DFT results

Calculations on CaCuBi (F-43m, cubic) with the relaxation of a second structure type (r2SCAN) yield a calculated change of the functional's gap to the ZrBeSi-type form of 0.00 eV and a change of volume to the ZrBeSi-type form of 1.7 %.
With the relaxation of a second structure type (r2SCAN), we obtain for half-Heusler NbCoSb a calculated change of the functional's gap to the ZrBeSi-type form of 0.00 eV and a change of volume to the ZrBeSi-type form of -6.4 %.
Calculations on half-Heusler ScNiBi with the relaxation of a second structure type (r2SCAN) yield a calculated change of the functional's gap to the ZrBeSi-type form of -0.26 eV and a change of volume to the ZrBeSi-type form of -4.2 %.